DFT results

| formula | space group | method | remark | result |
|---|---|---|---|---|
| KO$_{3}$At | R3c | PBEsol | - | hole conductivity effective mass (directional harmonic mean) 0.193 m_0; modulus of rigidity (Hill average) 19.81 GPa; E$_{VRH}$ 52.36 GPa; C$_{11}$ 88.57 GPa; C$_{12}$ 43.65 GPa; C$_{13}$ 24.21 GPa |
| La$_{4}$Se$_{3}$OAt$_{4}$ | Cm | rVV10 | - | hole conductivity effective mass (directional harmonic mean) 0.782 m_0 |
| strontium zincate | R$\bar{3}$m | HLE17 | - | hole conductivity effective mass (directional harmonic mean) 1.728 m_0 |
| LiScAuAl | F-43m | PBEsol | - | hole conductivity effective mass (directional harmonic mean) 0.423 m_0; modulus of rigidity (Hill average) 62.84 GPa; E$_{VRH}$ 155.7 GPa; C$_{11}$ 147.7 GPa; C$_{12}$ 75.24 GPa |
| SrCaAuSb | F$\bar{4}$3m | LDA | - | hole conductivity effective mass (directional harmonic mean) 0.084 m_0; modulus of rigidity (Hill average) 23.29 GPa; E$_{VRH}$ 60.85 GPa; C$_{11}$ 100.1 GPa; C$_{12}$ 28.63 GPa |
| Li$_{5}$AgIn$_{2}$Al$_{4}$Se$_{12}$ | I$\bar{4}$ | r²SCAN | - | hole conductivity effective mass (directional harmonic mean) 3.637 m_0; maximum zone-centre phonon frequency ω$_{max}$ of the modelled cell 386.2 cm-1; ΔH$_{mix}$ relative to Ag$_{3}$InAl$_{2}$Se$_{6}$ (I$\bar{4}$) and Li$_{3}$InAl$_{2}$Se$_{6}$ (I$\bar{4}$) 0.455 meV per atom |
| K$_{4}$IBrCl$_{2}$F$_{4}$ | Amm2 | TASK | doubtful | hole conductivity effective mass (directional harmonic mean) 2.314 m_0 |
| ordered SrSe$_{0.75}$S$_{0.25}$ | Pm$\bar{3}$m | OFR2 | - | hole conductivity effective mass (directional harmonic mean) 0.469 m_0; ΔH$_{mix}$ relative to SrS (Fm$\bar{3}$m) and SrSe (Fm$\bar{3}$m) 9.898 meV per atom |
| HfTiZr$_{2}$S$_{2}$Se$_{6}$ | P1 | rVV10 | doubtful: the gap is so narrow that the bands may be inverted | hole conductivity effective mass (directional harmonic mean) 0.428 m_0 |
| Li4OCl2 | I4/mmm | PBEsol | doubtful | hole conductivity effective mass (directional harmonic mean) 1.817 m_0 |
| HfSn$_{2}$GeO$_{8}$ | Immm | LDA | - | hole conductivity effective mass (directional harmonic mean) 1.593 m_0 |
| BeCdSe$_{2}$ | I$\bar{4}$2d | r²SCAN | - | hole conductivity effective mass (directional harmonic mean) 0.410 m_0 |
| ordered BaSe$_{0.8}$Te$_{0.2}$ | I4/m | r2SCAN+rVV10 | - | hole conductivity effective mass (directional harmonic mean) 0.504 m_0 |
| GaNbO4 | I-4 | r²SCAN | doubtful | hole conductivity effective mass (directional harmonic mean) 3.859 m_0 |
| NaLi3O2 | P-4m2 | HSE06 | doubtful | hole conductivity effective mass (directional harmonic mean) 1.655 m_0 |
| Mg4Se3Te | Cm | PBEsol | doubtful | hole conductivity effective mass (directional harmonic mean) 0.566 m_0 |
| Cs$_{3}$Au$_{2}$Cl$_{2}$Br$_{3}$ | I4/mmm | PBEsol | doubtful | hole conductivity effective mass (directional harmonic mean) 1.887 m_0 |
| strontium aluminum tantalate | I4/m | HLE16 | doubtful | hole conductivity effective mass (directional harmonic mean) 1.440 m_0 |
| CdHg2ZnTe4 | Cm | r²SCAN | - | hole conductivity effective mass (directional harmonic mean) 0.089 m_0 |
| cadmium aluminum oxide | P$\bar{4}$2m | MS2 | doubtful | hole conductivity effective mass (directional harmonic mean) 4.365 m_0 |
| K$_{2}$Ta$_{2}$SeS$_{3}$ | P3m1 | r²SCAN | - | hole conductivity effective mass (directional harmonic mean) 0.481 m_0 |
| CaZnSSe | P$\bar{4}$m2 | N12 | doubtful | hole conductivity effective mass (directional harmonic mean) 1.477 m_0 |
| K$_{2}$MgGeS$_{4}$ | I$\bar{4}$2m | r2SCAN+D3(BJ)-ATM | doubtful | hole conductivity effective mass (directional harmonic mean) 1.041 m_0 |
| H2Pb2Se2BrCl | Cm | r2SCAN+rVV10 | - | hole conductivity effective mass (directional harmonic mean) 0.826 m_0; maximum zone-centre phonon frequency ω$_{max}$ of the modelled cell 2391 cm-1 |
| ordered Sn$_{0.1}$Si$_{0.4}$Ge$_{0.5}$ | Imm2 | HISS | - | hole conductivity effective mass (directional harmonic mean) 0.177 m_0 |
| Hg4S3Te | Pmn21 | HISS | - | hole conductivity effective mass (directional harmonic mean) 0.166 m_0 |
| KNbS3 | R-3 | mTASK | doubtful | hole conductivity effective mass (directional harmonic mean) 0.791 m_0 |
| CsRbAu$_{2}$F$_{8}$ | Imm2 | BEEF-vdW | - | hole conductivity effective mass (directional harmonic mean) 3.852 m_0 |
| In$_{2}$CH$_{2}$ | P$\bar{3}$m1 | LDA | doubtful | hole conductivity effective mass (directional harmonic mean) 0.282 m_0 |
| ordered Mg$_{0.75}$Zn$_{0.25}$Se | I$\bar{4}$2m | MS-B86bl | - | hole conductivity effective mass (directional harmonic mean) 0.501 m_0 |
| CaAlSbO | P6$_{3}$mc | PBEsol | - | hole conductivity effective mass (directional harmonic mean) 0.290 m_0; modulus of rigidity (Hill average) 33.00 GPa; E$_{VRH}$ 82.90 GPa; C$_{11}$ 111.9 GPa; C$_{12}$ 42.13 GPa |
| Ba$_{3}$B$_{2}$Hf$_{3}$O$_{12}$ | P$\bar{6}$2m | PBEsol | doubtful | hole conductivity effective mass (directional harmonic mean) 2.653 m_0 |